tetragonal C1 Mn2 Pa1 Si2 (space group P4/mmm); r²SCAN; enthalpy of formation -0.47 eV per atom
monoclinic C12H14Br2I4N2Pb (space group P21/c); r2SCAN+rVV10; enthalpy of formation -0.16 eV per atom
RhIrCu (space group P63mc); r²SCAN; enthalpy of formation 0.06 eV per atom
LiBa3RuO6 (space group R-3c); r²SCAN; enthalpy of formation -2.38 eV per atom
trigonal In2 Li7 (space group P-3m1); r²SCAN; enthalpy of formation -0.26 eV per atom
YSc2ZrO (space group P4/mmm); r²SCAN; enthalpy of formation -1.17 eV per atom
TiNb3V8 (space group P3m1); r²SCAN; enthalpy of formation -0.03 eV per atom
orthorhombic Al3 Pd4 Sc2 (space group Cmce); r²SCAN; enthalpy of formation -0.90 eV per atom
trigonal Br6 K1 Ru1 Tl1 (space group P-31c); r2SCAN+rVV10; enthalpy of formation -0.83 eV per atom
orthorhombic Al1 Ca2 Ge1 (space group Amm2); r²SCAN; enthalpy of formation -0.57 eV per atom
CsTlZnI4 (space group P21/m); r2SCAN+rVV10; enthalpy of formation -1.04 eV per atom
monoclinic Ce1 Cl8 Rb1 Sn2 (space group C2/m); r2SCAN+U; enthalpy of formation -1.81 eV per atom
C30H24MnN4O8 (space group P-1); r2SCAN+rVV10; enthalpy of formation -0.31 eV per atom
monoclinic S1 Si1 Te2 Y4 (space group P2/m); r2SCAN+rVV10; enthalpy of formation -1.67 eV per atom
triclinic C23H29O4P (space group P1); r2SCAN+rVV10; enthalpy of formation -0.22 eV per atom
trigonal Ba1 Sr3 Zn8 (space group P3m1); r²SCAN; enthalpy of formation -0.18 eV per atom
tetragonal Ca1 F1 S2 Sb1 (space group P4/nmm); r2SCAN+rVV10; enthalpy of formation -1.94 eV per atom
orthorhombic Ir1 Pt1 Sc1 Zn1 (space group Pmmm); r²SCAN; enthalpy of formation -0.90 eV per atom
tetragonal Au2 Y3 Zn1 (space group P4/mmm); r²SCAN; enthalpy of formation -0.75 eV per atom
tetragonal Ca5 Ga2 In1 (space group I4/mcm); r²SCAN; enthalpy of formation -0.48 eV per atom
tetragonal Au2 Ge2 La1 (space group I4/mmm); r²SCAN; enthalpy of formation -0.64 eV per atom
tetragonal Ca2 P3 Pd4 (space group I-4m2); r²SCAN; enthalpy of formation -0.98 eV per atom
monoclinic Ag1 Cd1 O5 Pu1 (space group C2/c); r2SCAN+U; enthalpy of formation -1.58 eV per atom
beta-thallium(I) tellurite; r2SCAN+rVV10; enthalpy of formation -1.02 eV per atom